Computed values

1. O vacancy with added N near the amorphous SiO<sub>2</sub>/amorphous InGaZnO<sub>4</sub> interface (model 2), a-InGaZnO<sub>4</sub> side of interface 2, d = 1.3 Å: HSE06 (remark: one site in one model; a metastable level; the glass itself may hold the carrier; includes a wider rearrangement of the stack; an unsure charge correction; this method missed its lab check) trap energy E<sub>T</sub> − E<sub>V</sub> for the +5/+4 transition, with respect to the a-InGaZnO<sub>4</sub> valence band 1.79 eV
2. C_O near the a-Al<sub>2</sub>O<sub>3</sub>/a-InGaZnO<sub>4</sub> interface, a-InGaZnO<sub>4</sub> side of interface 2, d = 0.1 Å: TASK (remark: one site in one model; a metastable level in HSE06; the glass itself may hold the carrier; includes a wider rearrangement of the stack; an unsure charge correction; its depth differs with its charge; the same calculation in HSE06 missed its lab check) trap energy E<sub>T</sub> − E<sub>V</sub> for the +3/+2 transition, with respect to the a-InGaZnO<sub>4</sub> valence band 2.03 eV